Computed values

DFT (PBEsol) predicts that triclinic Hf<sub>2</sub>S<sub>3</sub>Zr<sub>4</sub> in P-1 has a bulk modulus of 134 GPa.

hybrid DFT (HSE06) predicts that the (11-20) surface of rhombohedral CMgTi<sub>2</sub> in R-3m (slab thickness = 4.6 Å) has a workfunction of 3.3 eV.

MACE-MPA-0 (machine-learned potential) predicts that Mg substituting for Sn in D019 Ti3Sn in P63/mmc (1 in 6) has a substitution energy E<sub>sub</sub> of 1.9 eV.

DFT (PBEsol) gives tetragonal Pd<sub>4</sub>Sb<sub>4</sub>Ti<sub>3</sub> in I-42m a direction-averaged hole mass m<sub>h</sub> (harmonic mean) of 0.801 m₀.

hybrid DFT (HSE06) gives the (010) surface of ZrTiSi4 in P-1 (15.1 Å film) a workfunction of 3.8 eV.

hybrid DFT (HSE06) predicts that the (100) surface of monoclinic Ga<sub>2</sub>In<sub>2</sub>S<sub>5</sub>Se in C2 (slab thickness = 9.3 Å) (remark: doubtful: the cells may differ in a second way, such as a distortion that only some of them made, so their differences needn't come from the stated change) has a VBM depth below vacuum of 6.9 eV.

DFT (r2SCAN) predicts that the (110) surface of C54 titanium digermanide in Fddd (slab thickness = 6.5 Å) has a workfunction of 4.6 eV.

DFT (LDA) predicts that the (10-10) surface of hexagonal Al<sub>3</sub>AsSb<sub>2</sub> in P6<sub>3</sub>mc (slab thickness = 11.0 Å) has a VBM depth below vacuum of 5.0 eV.

rVV10 gives monoclinic PtS<sub>8</sub>Sn<sub>2</sub>V in Cm a cell volume per atom of 22 Å^3/atom.

DFT (r2SCAN) predicts that tetragonal Pd<sub>2</sub>V<sub>3</sub> in I4/mmm has a lattice parameter along the a axis of 2.977 angstrom and a length of lattice vector c of 15.68 angstrom.

DFT (PBEsol) gives orthorhombic Cu<sub>2</sub>Sr<sub>2</sub>Zn in Immm an average DOS within approximately ±0.2 eV of the Fermi level of 0.526 states/eV per atom.

DFT (r2SCAN) predicts that a neutral Hf vacancy (site 1 of 3) in monoclinic Hf<sub>3</sub>O<sub>8</sub>W in P2 (supercell size: 24 atoms) has a mean outward NN displacement Δr around the defect of 0.154 angstrom and a maximum host-atom displacement Δr<sub>max</sub> of 0.240 angstrom.